DFT results

When an isolated sheet of NbWSe3S [Cm] (2-layer slab) is calculated with PBE+D3(BJ), the average distance from each atom to its closest neighbor is 2.491 Å, the out-of-plane distance between the outermost atoms is 9.614 Å and the mean interlayer distance is 6.196 Å.

When the (010) surface of FeNiB2 [Amm2] (5.7 Å film) is calculated with DFT-PBEsol, the average distance from each atom to its closest neighbor is 1.905 Å, the film thickness (nucleus to nucleus) is 4.168 Å and the minimum nearest-neighbour distance is 1.751 Å.

When CuPt-ordered InAs0.5Sb0.5(11-20) surface (4.5 Å thick film) is calculated with DFT-PBEsol, the average distance from each atom to its closest neighbor is 2.645 Å, the film thickness (nucleus to nucleus) is 3.092 Å and the minimum nearest-neighbour distance is 2.593 Å.

When the (001) surface of MnP-type NiSi [Pnma] (8.5 Å film) is calculated with DFT-PBE, the average distance from each atom to its closest neighbor is 2.284 Å, the film thickness (nucleus to nucleus) is 7.205 Å and the minimum nearest-neighbour distance is 2.264 Å.

We ran DFT-PBEsol on B2 MgAu(110) surface (20.8 Å thick film) and found that its average distance from each atom to its closest neighbor is 2.808 Å, its film thickness (nucleus to nucleus) is 18.59 Å and its minimum nearest-neighbour distance is 2.760 Å.

We ran DFT-PBEsol on Ge2SiN4(010) surface [P2_1/m] (4.5 Å thick film) and found that its average distance from each atom to its closest neighbor is 1.745 Å, its film thickness (nucleus to nucleus) is 3.762 Å and its minimum nearest-neighbour distance is 1.630 Å.

When Nb2CN(010) surface [Pmmn] (8.8 Å thick film) is calculated with DFT-PBEsol, the average distance from each atom to its closest neighbor is 2.131 Å, the film thickness (nucleus to nucleus) is 6.885 Å and the minimum nearest-neighbour distance is 2.042 Å.

When hcp Ag(0001) surface (11.8 Å thick film) is calculated with DFT-r2SCAN, the average distance from each atom to its closest neighbor is 2.900 Å, the film thickness (nucleus to nucleus) is 9.466 Å and the minimum nearest-neighbour distance is 2.897 Å.

When B2 TaW(110) surface (9.2 Å thick film) is calculated with DFT-PBE, the average distance from each atom to its closest neighbor is 2.753 Å, the film thickness (nucleus to nucleus) is 6.793 Å and the minimum nearest-neighbour distance is 2.745 Å.

When the (100) surface of NbMoPd2Si2 [Pmn21] (3.7 Å film) is calculated with DFT-PBE, the average distance from each atom to its closest neighbor is 2.446 Å, the film thickness (nucleus to nucleus) is 2.799 Å and the minimum nearest-neighbour distance is 2.351 Å.

When TiW7(010) surface [Cmmm] (6.7 Å thick film) is calculated with DFT-r2SCAN, the average distance from each atom to its closest neighbor is 2.693 Å, the film thickness (nucleus to nucleus) is 4.613 Å and the minimum nearest-neighbour distance is 2.670 Å.

When Ti2CN(11-20) surface [R-3m] (6.0 Å thick film) is calculated with DFT-PBEsol, the average distance from each atom to its closest neighbor is 1.999 Å, the film thickness (nucleus to nucleus) is 4.549 Å and the minimum nearest-neighbour distance is 1.967 Å.